Calculated properties

YTiPtPd (F-43m)
functional: BLYP
electronic DOS in a window of about ±0.2 eV centered on the Fermi energy: 1.258 states/eV per atom
average band velocity magnitude at E<sub>F</sub>: 2.760 10⁵ m/s